Simulation summary

[DFT-LDA] hexagonal potassium dichloroiodate (KICl2) in P6_3/mmc (remark: without LO-TO splitting): highest phonon wavenumber at q = 0 (without LO–TO splitting) = 299 1/cm